Computed values

TaPd2 in Immm, r2SCAN structure, axes a < b < c; r2SCAN + spin-orbit coupling; ρλ along the a axis at constant λ: 7.32 ×10⁻¹⁶ Ω m²; ρ₀λ product along b (constant mean free path approximation): 8.15 ×10⁻¹⁶ Ω m²; ρ₀λ product along c (constant mean free path approximation): 20.6 ×10⁻¹⁶ Ω m²; resistivity times electron mean free path (same λ for all states, from the directional mean of the conductivity): 9.75 ×10⁻¹⁶ Ω m²
nitrogen substituting for oxygen in amorphous indium zinc oxide with In:Zn = 2:1, n-type limit (E<sub>F</sub> at the CBM), ½N<sub>2</sub> and ½O<sub>2</sub> reservoirs, O site with pre-defect bonds to In of 2.07, 2.15, 2.23 and 2.52 Å; DD-PBE0 (remark: a learned potential made the glass; not checked against measurements, and a related check on crystals missed; a single hole may be bound too weakly; one site in one model); formation energy in charge state 0: 4.65 eV